We ran transition-state theory on ωB97M-V//r2SCAN+rVV10 on the reaction WF6 → WF5* + F* at a full inhibitor layer of (dimethylamino)trimethylsilane (bound by SiMe3(NMe2) + H* → SiC3H9* + C2H7N; 2.8 per nm²), less one molecule per cell, on amorphous SiO2 with 4.1 OH per nm² (1.45 nm² cell, gas at 10 Pa) (remark: not checked against measurements; an unconfirmed saddle; one patch of a glass that a learned potential made; the slab has a lower form; with estimated vibrations) and found that its log10 k_fwd (k_fwd in s⁻¹, adsorbed reactant) at 400 °C is 6.7.
We ran PBEsol on HSE06 geometries on As on O's site in alpha-Al2O3 (R-3c) (charge 0, spin 1/2, about C2 symmetry, nucleus: Al with 5 O at 1.78 to 2.18 Å, 2.28 Å from the atom with the most spin, mean of 2 alike) (remark: the isotropic part lacks core polarization) and found that its isotropic component of the aluminum-27 hyperfine interaction is 70.7 MHz and its ²⁷Al dipolar hyperfine coupling b (A∥ = a_iso + 2b) is 6.23 MHz.
When gaseous IrHCl3 (name: trichlorohydridoiridium) is calculated with ωB97X-D3(BJ), the net atomic charge of iridium in the Hirshfeld scheme is 0.33 e, the net atomic charge of hydrogen in the Hirshfeld scheme is 0.04 e, the least positive Hirshfeld partial charge among the chlorine atoms is -0.15 e, the Hirshfeld charge of the most positive chlorine atom is -0.07 e, the Hirshfeld spin on Ir is 0.61 and the Hirshfeld spin on H is -0.01.
We ran r2SCAN+rVV10 on an N atom (bonded to 3 Al of the surface) of adsorbed atomic N on bare Al(111) slab (adsorbed at a surface density of 0.91 × 10¹⁴ per cm²) and found that its distance from adsorbate N to the bonded surface Al atom is 1.83 Å and its vertical distance above the highest heavy atom of the adsorbate-free surface is 0.9 Å.
When a Sn-for-Si substitution in beta-trisilicon tetranitride (P63/m) (uncharged) is calculated with r²SCAN, the d_Sn–N (3 nearest N) is 1.97 Å, the Sn–N bond-stretching force constant (3 nearest N neighbours) is 18.2 eV/Å², the 4th shortest Sn–N interatomic distance is 1.98 Å and the Sn–N stretching force constant for the 4th nearest N atom is 16.8 eV/Å².
We ran PBEsol on r2SCAN+rVV10 geometries on a freestanding (010)-oriented Hf0.5Zr0.5O2 thin film 6 cation layers thick, cut from the ferroelectric orthorhombic Pca2_1 phase (P ∥ c, alternating Hf/Zr planes, 1 HCl(ads)/27 Å² on each face) (remark: not checked against measurements; sensitive to the arrangement of H) and found that its magnitude of the vacuum potential step across the slab is 0.00 eV.
We ran r2SCAN+rVV10 on HfO2 with the monoclinic P21/c structure, La acceptors on 6.25% of the cation sublattice, O-site vacancies (1.56%) providing charge compensation (relaxed lattice parameters and positions (zero stress), one Hf30La2O63 SQS, no configurational averaging) and found that its cell angle beta is 98.7 degrees and its cell volume normalised by the number of cation sites is 34.78 Å^3.
We ran transition-state theory on HSE06-D3(BJ)//r2SCAN+rVV10 with a CCSD(T) cluster correction on the etch step (*Si)3Si(CH3) + HF(g) + HF(g) → (*Si)2SiF(CH3) + *SiH + HF(g) (HF breaking the Si-Si back bond, with a second HF as the proton's relay) on slab of Si(111) in which every first-layer atom is bonded to one CH3 (simulation cell of 1.15 nm²) (remark: r2SCAN+rVV10 missed its lab check on barriers) and found that its log10 of the rate constant in s⁻¹ for reaction from the adsorbed state at 25 °C is -25.2, its log10 of the rate constant in s⁻¹ for reaction from the adsorbed state at 250 °C is -10.4 and its log10 of the rate constant in s⁻¹ for reaction from the adsorbed state at 600 °C is -2.6.
When an oxygen divacancy in m-hafnium(IV) oxide (charge +1, spin 1/2, on the O site with 4 Hf at a mean 2.20 Å and the O site with 3 Hf at a mean 2.08 Å, about C1 symmetry, nucleus: Hf with 6 O at 2.03 to 2.22 Å, with the most spin) is calculated with HSE (remark: hardly checked against measurements for such a metal; the orbital term is left out, and may be large; the isotropic part lacks core polarization), the ¹⁷⁷Hf A-tensor eigenvalue of smallest magnitude is 105 MHz, the hafnium-177 hyperfine interaction tensor eigenvalue with the middle absolute value is 109 MHz and the largest-magnitude principal value of the ¹⁷⁷Hf hyperfine tensor is 140 MHz.
When bcc-Mo(110)/C/bcc-Mo(110) with an interfacial C areal density of 7.1 nm⁻² (stack order bottom → top, close-packed rows ∥) is calculated with LAK + Landauer transport (remark: the same calculation in r2SCAN missed its lab check on sharp joins of pure metals; an idealized interface), the specific resistance is 0.886 fΩ m², the average reflection probability R is 49.7 % and the Landauer G/A is 0.5614 ×10¹⁵ S/m².
When SrIr2B2 (Fddd) (r2SCAN-optimized geometry with lattice parameters a < b < c) is calculated with LAK, the ballistic conductance per unit area across the (001) plane is 0.114 ×10¹⁵ S/m², the ballistic conductance per unit area across the (100) plane is 0.160 ×10¹⁵ S/m², the ballistic conductance per unit area across the (010) plane is 0.218 ×10¹⁵ S/m², the ballistic conductance per unit area across the (110) plane is 0.180 ×10¹⁵ S/m², the ballistic conductance per unit area across the (101) plane is 0.165 ×10¹⁵ S/m² and the ballistic conductance per unit area across the (011) plane is 0.189 ×10¹⁵ S/m².
We ran binary-encounter-Bethe (BEB) theory on Hartree-Fock orbitals with an ωB97M-V threshold on gaseous butyrolactone (name: γ-butyrolactone) (remark: not checked against measurements) and found that its Maxwell-averaged electron ionisation rate coefficient ⟨σv⟩ at Te = 2 eV is 1.1e-16 m³/s, its Maxwell-averaged electron ionisation rate coefficient ⟨σv⟩ at Te = 3 eV is 1.1e-15 m³/s, its Maxwell-averaged electron ionisation rate coefficient ⟨σv⟩ at Te = 5 eV is 9.2e-15 m³/s and its Maxwell-averaged electron ionisation rate coefficient ⟨σv⟩ at Te = 10 eV is 5.9e-14 m³/s.